Calculated properties

- Cs3TlMg2Br8 (space group P-3m1): r2SCAN+rVV10 shifted to the HSE06 gap direct absorption edge (α = 1 μm⁻¹) 5.00 eV, theoretical excess of the optical onset over the energy gap 0.09 eV, direct absorption edge (α = 10 μm⁻¹) 5.03 eV, absorption coefficient at 589 nm from direct transitions 0.00 per μm, ideal solar cell efficiency η (thickness L = 0.5 μm, direct absorption) 0.0 %
- CaSeO4 (space group I41/amd): r2SCAN shifted to the HSE06 gap direct absorption edge (α = 1 μm⁻¹) 6.45 eV, theoretical excess of the optical onset over the energy gap 0.62 eV, direct absorption edge (α = 10 μm⁻¹) 7.02 eV, absorption coefficient at 589 nm from direct transitions 0.00 per μm, ideal solar cell efficiency η (thickness L = 0.5 μm, direct absorption) 0.0 %
- AgMgPO4 (space group I-4): r2SCAN shifted to the HSE06 gap direct absorption edge (α = 1 μm⁻¹) 4.98 eV, theoretical excess of the optical onset over the energy gap 0.83 eV, direct absorption edge (α = 10 μm⁻¹) 7.45 eV, absorption coefficient at 589 nm from direct transitions 0.00 per μm, ideal solar cell efficiency η (thickness L = 0.5 μm, direct absorption) 0.0 %
- Ca2CoNbO6 (space group P21/c): r2SCAN+U shifted to the HSE06 gap direct absorption edge (α = 1 μm⁻¹) 3.77 eV, theoretical excess of the optical onset over the energy gap 0.20 eV, direct absorption edge (α = 10 μm⁻¹) 4.19 eV, absorption coefficient at 589 nm from direct transitions 0.00 per μm, ideal solar cell efficiency η (thickness L = 0.5 μm, direct absorption) 0.4 %
- Mg2VI6 (space group P-31m): r2SCAN+U+rVV10 shifted to the HSE06 gap direct absorption edge (α = 1 μm⁻¹) 4.16 eV, theoretical excess of the optical onset over the energy gap 0.20 eV, direct absorption edge (α = 10 μm⁻¹) 4.87 eV, absorption coefficient at 589 nm from direct transitions 0.00 per μm, ideal solar cell efficiency η (thickness L = 0.5 μm, direct absorption) 0.0 %
- CeNiCl6 (space group P-31m): r2SCAN+U+rVV10 shifted to the HSE06 gap direct absorption edge (α = 1 μm⁻¹) 3.01 eV, theoretical excess of the optical onset over the energy gap 0.14 eV, direct absorption edge (α = 10 μm⁻¹) 3.13 eV, absorption coefficient at 589 nm from direct transitions 0.00 per μm, ideal solar cell efficiency η (thickness L = 0.5 μm, direct absorption) 4.5 %
- La2ScAlO6 (space group P21/c): r2SCAN shifted to the HSE06 gap direct absorption edge (α = 1 μm⁻¹) 6.05 eV, theoretical excess of the optical onset over the energy gap 0.14 eV, direct absorption edge (α = 10 μm⁻¹) 6.22 eV, absorption coefficient at 589 nm from direct transitions 0.00 per μm, ideal solar cell efficiency η (thickness L = 0.5 μm, direct absorption) 0.0 %
- Ga4CO4 (space group Cmc21): r2SCAN shifted to the HSE06 gap direct absorption edge (α = 1 μm⁻¹) 4.23 eV, theoretical excess of the optical onset over the energy gap 0.03 eV, direct absorption edge (α = 10 μm⁻¹) 4.86 eV, absorption coefficient at 589 nm from direct transitions 0.00 per μm, ideal solar cell efficiency η (thickness L = 0.5 μm, direct absorption) 0.0 %
- CsAgTiO3 (space group C2/c): r2SCAN shifted to the HSE06 gap direct absorption edge (α = 1 μm⁻¹) 4.48 eV, theoretical excess of the optical onset over the energy gap 1.21 eV, direct absorption edge (α = 10 μm⁻¹) 5.05 eV, absorption coefficient at 589 nm from direct transitions 0.00 per μm, ideal solar cell efficiency η (thickness L = 0.5 μm, direct absorption) 0.1 %
- C10H12N4O3 (space group P21): r2SCAN+rVV10 shifted to the HSE06 gap direct absorption edge (α = 1 μm⁻¹) 4.16 eV, theoretical excess of the optical onset over the energy gap 0.01 eV, direct absorption edge (α = 10 μm⁻¹) 4.24 eV, absorption coefficient at 589 nm from direct transitions 0.00 per μm, ideal solar cell efficiency η (thickness L = 0.5 μm, direct absorption) 0.0 %
- C13H21Cl2Ir (space group P-1): r2SCAN+rVV10 shifted to the HSE06 gap direct absorption edge (α = 1 μm⁻¹) 3.86 eV, theoretical excess of the optical onset over the energy gap 0.01 eV, direct absorption edge (α = 10 μm⁻¹) 4.46 eV, absorption coefficient at 589 nm from direct transitions 0.00 per μm, ideal solar cell efficiency η (thickness L = 0.5 μm, direct absorption) 0.2 %
- Li2GaBS4 (space group I-4): r2SCAN shifted to the HSE06 gap direct absorption edge (α = 1 μm⁻¹) 4.79 eV, theoretical excess of the optical onset over the energy gap 0.76 eV, direct absorption edge (α = 10 μm⁻¹) 4.95 eV, absorption coefficient at 589 nm from direct transitions 0.00 per μm, ideal solar cell efficiency η (thickness L = 0.5 μm, direct absorption) 0.0 %